First-principles data

compound, system, method, remark, result
amorphous Ga-Zn-O with Ga:Zn = 1:1, "Zn atom (bonded to 4 O; 3.68 Å from the defect) at an O vacancy (charge +2; the missing O was bonded to 2 Ga and 1 Zn; nearest metals Ga at 1.8 Å, Zn at 2.5 Å, Ga at 2.6 Å, Ga at 2.7 Å and Ga at 3.4 Å)", LAK on r²SCAN geometries, such values missed their lab check; a learned potential made the glass; includes a lasting rearrangement of the glass, ⁶⁷Zn C_Q -14.5 MHz
amorphous Ga-Zn-O with Ga:Zn = 2:1, "Zn atom (bonded to 4 O; 3.71 Å from the defect) at an O vacancy (charge +2; the missing O was bonded to 2 Ga and 1 Zn; nearest metals Zn at 2.6 Å, Zn at 3.0 Å, Ga at 3.1 Å, Ga at 3.2 Å and Ga at 3.6 Å)", HSE06 on r²SCAN geometries, "such values missed their lab check; a learned potential made the glass; the sign means little, as η is near 1", ⁶⁷Zn C_Q -12.7 MHz
amorphous InGaZnO4, "Zn atom (bonded to 3 O and 1 H; to 4 O without the defect; 1.75 Å from the defect) at an O vacancy holding one H (charge -1; as H on metal; the missing O was bonded to 1 In, 2 Ga and 1 Zn; nearest metals Zn at 1.9 Å, Ga at 1.9 Å, In at 2.5 Å, Ga at 2.9 Å and Ga at 3.1 Å)", HSE06 on r²SCAN geometries, "such values missed their lab check; a learned potential made the glass; it may ionize in a larger cell; metals trap two of the electrons, and in HSE06 such forms are almost never as stable as charge +1; includes a lasting rearrangement of the glass", ⁶⁷Zn C_Q 23.7 MHz
amorphous Ga-Zn-O with Ga:Zn = 1:5, "Zn atom (bonded to 4 O; to 5 O without the defect; 2.30 Å from the defect) at an O vacancy holding two H (charge +2; as one H on metal and a hydroxyl; the missing O was bonded to 1 Ga and 3 Zn; nearest metals Ga at 1.7 Å, Zn at 2.1 Å, Zn at 2.1 Å, Zn at 2.3 Å and Zn at 3.4 Å)", LAK on r²SCAN geometries, "such values missed their lab check; a learned potential made the glass; the sign means little, as η is near 1", ⁶⁷Zn C_Q 22.1 MHz
amorphous In-Ga-Zn-O (In:Ga:Zn = 1:1:2), "Zn atom (bonded to 4 O; 3.38 Å from the defect) at an O vacancy holding two H (charge +2; as one H on metal and a hydroxyl; the missing O was bonded to 1 Ga and 2 Zn; nearest metals Ga at 1.9 Å, Zn at 2.0 Å, Zn at 2.5 Å, Ga at 3.3 Å and Zn at 3.4 Å)", r2SCAN, such values missed their lab check; a learned potential made the glass, ⁶⁷Zn C_Q 33.0 MHz; ηQ 0.46
amorphous In-Zn-O with In:Zn = 1:2, "Zn atom (bonded to 5 O; 3.18 Å from the defect) at an O vacancy holding two H (charge +2; as one H on metal and a hydroxyl; the missing O was bonded to 2 In and 2 Zn; nearest metals Zn at 1.9 Å, In at 2.4 Å, Zn at 2.7 Å, In at 2.7 Å and Zn at 3.1 Å)", LAK on r²SCAN geometries, such values missed their lab check; a learned potential made the glass, ⁶⁷Zn C_Q -21.2 MHz
amorphous In-Zn-O with In:Zn = 1:5, "Zn atom (bonded to 4 O; 2.92 Å from the defect) at an O vacancy (charge +2; the missing O was bonded to 2 In and 2 Zn; nearest metals Zn at 2.3 Å, Zn at 2.4 Å, In at 2.4 Å, In at 2.7 Å and Zn at 2.9 Å)", LAK on r²SCAN geometries, such values missed their lab check; a learned potential made the glass, ⁶⁷Zn C_Q -15.7 MHz
amorphous Ga-Zn oxide (Ga:Zn = 1:2), "Zn atom (bonded to 4 O; 3.95 Å from the defect) at an O vacancy with one H 3.9 Å away (charge -1; as H on metal; the missing O was bonded to 1 Ga and 3 Zn; the metals nearest to the vacant site are Zn at 1.5 Å, Zn at 1.6 Å, Zn at 1.8 Å, Zn at 2.0 Å and Zn at 3.3 Å)", r2SCAN, "such values missed their lab check; a learned potential made the glass; metals trap two of the electrons, and in HSE06 such forms are almost never as stable as charge +1", ⁶⁷Zn C_Q 23.1 MHz; ηQ 0.48
amorphous In-Zn-O with In:Zn = 5:1, "Zn atom (bonded to 4 O; 2.91 Å from the defect) at interstitial H (charge +1; as a hydroxyl; nearest metals In at 2.5 Å, In at 2.6 Å, In at 2.7 Å, In at 2.8 Å and Zn at 2.9 Å)", HSE06 on r²SCAN geometries, such values missed their lab check; a learned potential made the glass, ⁶⁷Zn C_Q -23.5 MHz
amorphous In-Ga-Zn-O (In:Ga:Zn = 1:4:1), "Zn atom (bonded to 4 O; 3.84 Å from the defect) at an O vacancy with one H 2.0 Å away (charge -1; as H on metal; the missing O was bonded to 1 In and 2 Ga; the metals nearest to the vacant site are Ga at 1.5 Å, In at 1.6 Å, Ga at 2.3 Å, Ga at 3.3 Å and Zn at 3.6 Å)", HSE06 on r²SCAN geometries, "such values missed their lab check; a learned potential made the glass; metals trap two of the electrons, and in HSE06 such forms are almost never as stable as charge +1", ⁶⁷Zn C_Q 30.1 MHz
amorphous In-Ga-Zn-O (In:Ga:Zn = 2:1:2), "Zn atom (bonded to 4 O; 3.25 Å from the defect) at an O vacancy with one H 2.3 Å away (charge -1; as H on metal; the missing O was bonded to 2 In and 1 Zn; the metals nearest to the vacant site are In at 1.6 Å, In at 1.8 Å, Zn at 2.3 Å, Zn at 2.8 Å and Zn at 3.3 Å)", LAK on r²SCAN geometries, "such values missed their lab check; a learned potential made the glass; metals trap two of the electrons, and in HSE06 such forms are almost never as stable as charge +1; the sign means little, as η is near 1", ⁶⁷Zn C_Q 19.3 MHz
amorphous In-Ga-Zn oxide (In:Ga:Zn = 2:1:1), "Zn atom (bonded to 4 O; to 5 O without the defect; 2.57 Å from the defect) at an O vacancy with one H 3.1 Å away (charge -1; as H on metal; the missing O was bonded to 1 Ga and 2 Zn; the metals nearest to the vacant site are Zn at 1.6 Å, Ga at 1.6 Å, Zn at 2.2 Å, Zn at 2.6 Å and In at 3.3 Å)", r2SCAN, "such values missed their lab check; a learned potential made the glass; the structure isn't a minimum in HSE06; it may ionize in a larger cell; metals trap two of the electrons, and in HSE06 such forms are almost never as stable as charge +1", ⁶⁷Zn C_Q -20.4 MHz; ηQ 0.51
amorphous In-Ga-Zn-O (In:Ga:Zn = 1:3:2), "Zn atom (bonded to 4 O; to 5 O without the defect; 2.74 Å from the defect) at interstitial H (charge -1; as a hydroxyl; nearest metals Ga at 2.3 Å, Zn at 2.4 Å, Zn at 2.7 Å, In at 2.8 Å and Ga at 2.8 Å)", LAK on r²SCAN geometries, "such values missed their lab check; a learned potential made the glass; metals trap two of the electrons, and in HSE06 such forms are almost never as stable as charge +1; includes a lasting rearrangement of the glass", ⁶⁷Zn C_Q 19.7 MHz
amorphous In-Zn-O with In:Zn = 1:3, "Zn atom (bonded to 4 O at 1.96 to 2.04 Å), non-defective cell, melt-quench realization 7", r²SCAN with semicore states, such values missed their lab check; a learned potential made the glass, ⁶⁷Zn C_Q 14.6 MHz
amorphous In-Ga-Zn oxide (In:Ga:Zn = 3:1:1), "Zn atom (bonded to 5 O; 3.82 Å from the defect) at an O vacancy (charge +2; the missing O was bonded to 2 In and 2 Zn; nearest metals In at 2.0 Å, In at 2.2 Å, Zn at 2.6 Å, Zn at 2.9 Å and Zn at 3.1 Å)", HSE06 on r²SCAN geometries, "such values missed their lab check; a learned potential made the glass; includes a lasting rearrangement of the glass; the sign means little, as η is near 1", ⁶⁷Zn C_Q 13.8 MHz
amorphous In-Ga-Zn-O (In:Ga:Zn = 1:1:4), "Zn atom (bonded to 4 O at 1.89 to 2.03 Å), non-defective cell, melt-quench realization 6", r²SCAN with semicore states, such values missed their lab check; a learned potential made the glass, ⁶⁷Zn C_Q -19.1 MHz